Simulation summary

orthorhombic NbY3O7 (space group Cmcm) by r²SCAN (remark: doubtful) -> electron effective mass 1.05 m₀
trigonal SnZrC2 (space group P3m1) by PBE0 -> calculated widest gap in the density of states around EF 1.750 eV, calculated E_gap (HOMO-LUMO) 1.750 eV
Hf4WC5 (space group R-3m), neutral Hf vacancy (site 1 of 2), 30-atom cell by GGA-PBEsol -> mean radial shift ⟨Δr⟩ of the defect's first neighbours (negative if inward) 0.062 Å, greatest distance moved by any host atom 0.135 Å
orthorhombic AgKO2 (space group Cmcm), Sr-for-K substitution (Sr_K), 25% Sr substitution by GGA-PBEsol (remark: doubtful: the moment doesn't fit the electron count, so bands are partly filled on this k-mesh) -> calculated widest gap in the density of states around EF 0.977 eV, calculated E_gap (HOMO-LUMO) 0.000 eV
cubic Ag2O (space group Pn-3m), N substituting for O, 1 in 8 by SevenNet-l3i5 (machine-learned potential) -> substitution energy E_sub 2.9 eV
monoclinic GeSi2N4 (space group P2_1/m), neutral H interstitial (H_i), 28-atom simulation cell by LAK -> maximum atom-resolved spin moment 0.176 μB
monoclinic Zn2MgO3 (space group P2_1), neutral antisite Zn on the Mg sublattice (Zn_Mg), 24-atom supercell, elemental reference states by MACE-MPA-0 (machine-learned potential) -> defect formation energy 2.4 eV
tetragonal ordered Sn0.625Si0.25Ge0.125 (space group I-42m) by GGA-PBE (remark: doubtful: it includes the strain energy of another functional's geometry) -> ΔHf 0.1 eV atom⁻¹